## Cs2LiInI6 (P4/mmm, no. 123), under 2 GPa pressure
CHGNet 0.3.0 (machine-learned potential) results
V/N: 39 Å³ per atom

## Sc2CrAsP (Pnma, no. 62)
PBE results
V/N: 18 Å³ per atom